{"compound": "ZrSiO4", "space_group": "No. 216", "method": "LDA", "heat of formation [eV per atom]": -3.2, "experiment": "ZrSiO4 (tetragonal, I41/amd): formation enthalpy = -486.4 kcal/mol (298 K)"}
{"compound": "FeRhAl2", "space_group": "No. 123", "method": "mBEEF", "heat of formation [eV per atom]": -0.8}